hexagonal La<sub>3</sub>MnFeS<sub>7</sub> [P6<sub>3</sub>, No. 173] by DFT-HSE06 → calculated least direct gap 2.33 eV
rhombohedral SrGa<sub>2</sub>Sb<sub>2</sub>O<sub>7</sub> [R32, No. 155] by DD-r2SCANH with spin-orbit coupling → calculated band gap 5.55 eV
monoclinic Fe<sub>2</sub>Ni<sub>5</sub> [C2/c, No. 15], (31-2) surface by DFT-r2SCAN → surface energy 2.26 J/m²
CdI2-type YbI<sub>2</sub> by DFT-r2SCAN → shear modulus 6 GPa, Young's modulus 15 GPa
CaNiIn3 [Pnma], (010) surface, no spin by DFT-r2SCAN → surface energy 0.88 J/m²
Ca2Mn3O8 [C2/m], temperature: 300 by Boltzmann equation in the hybrid HSE06 (remark: without scattering by spins) → mean lattice thermal conductivity at 300 K by the Boltzmann equation in HSE06 16.51 W/(m K), lattice thermal conductivity in HSE06 at 300 K in the worst direction 11.81 W/(m K), ratio of the lattice thermal conductivity in HSE06 at 300 K in the best direction to that in the worst 1.74
monoclinic Bi<sub>2</sub>MnScO<sub>6</sub> [C2/c, No. 15], temperature: 300, mass of: Bi, mass: 45.0 by Boltzmann equation in r2SCAN, with Bi's mass set to 45 → mean width of the phonons, as a share of their frequency, at 300 K by the Boltzmann equation in r2SCAN, with one element's mass changed 3.51 %, share of the lattice thermal conductivity that is tunnelling between modes at 300 K by the Boltzmann equation in r2SCAN, with one element's mass changed 24.02 %, share of the heat-carrying phonons' scattering that is by four-phonon collisions at 300 K by the Boltzmann equation in r2SCAN, with one element's mass changed 14.8 %, free path beyond which half of the heat is carried at 300 K by the Boltzmann equation in r2SCAN, with one element's mass changed 16.3 nm
triclinic Ge<sub>3</sub>Te<sub>4</sub> [P1, No. 1] by DFT-r2SCAN → calculated band gap 0.00 eV